Computed values

DFT-PBEsol predicts that Sn2AsSe [R-3m, rhombohedral] (at the lattice parameters of Sn2AsTe) has a lowest optical-branch frequency at the BZ center (negative for an imaginary mode) of -50.77 cm-1.
DFT-HSE06 predicts that K2GeH6 [Fm-3m, cubic] has a lowest optical-branch frequency at the BZ center (negative for an imaginary mode) of 116.2 cm-1.
DFT-r2SCAN predicts that PdPtH6 [R-3] (+1.6% biaxial strain in the (10-10) plane) has a lowest optical-branch frequency at the BZ center (negative for an imaginary mode) of 125.7 cm-1.
DFT-r2SCAN gives NiAuSn [I4/mmm, tetragonal] (uniaxially strained by -1.5% along [100]) a lowest optical-branch frequency at the BZ center (negative for an imaginary mode) of 59.25 cm-1.